Simulation summary

fluorinated α-Al2O3(0001), with 15.3 bridging F per nm², then modified (O replaced by 2 F: 1.5 per nm²), recoil ejection of AlF2 from the surface, single 11.42 eV recoil event, entire AlF2 fragment knocked perpendicularly away from the surface, initially held by 3 Al–F bonds with its Al atom 1.10 Å lower than the highest atom, lateral cell area 1.37 nm², 0 K
functional: r²SCAN molecular dynamics
AlF2 displacement along the outward normal at t = 94.11 fs: 3.51 angstrom